DFT results

Formula, Space group, Theory, Volume [Å³/atom]
AlAu8Zn2, C2/m, r2SCAN, 16.8
GeNb3O6, P6322, PBEsol, 13.0